DFT results

We ran r2SCAN+rVV10 on the etch step HF(g) → F (on 1 In) + H (on 1 As) (HF splitting its H-F bond, starting over In and As) on In<sub>0.5</sub>Ga<sub>0.5</sub>As(110) (clean surface) (computational cell spanning 1.46 nm² in the surface plane) (remark: the alloy is an ordered stand-in) and found that its F-H distance at the transition state (a bond that the reaction breaks) is 1.40 Å and its lower bound on the transition state's imaginary frequency is 630 cm-1. We ran r2SCAN on HSE06 geometries on nickel in an interstitial position in monoclinic hafnium oxide in P2<sub>1</sub>/c (charge +1, spin 1/2, about Ci symmetry, nucleus: Hf with 7 O at 2.05 to 2.22 Å, 2.93 Å from the atom with the most spin, mean of 2 alike) and found that its net spin on the atom (in its Voronoi cell) is -0.002 electrons.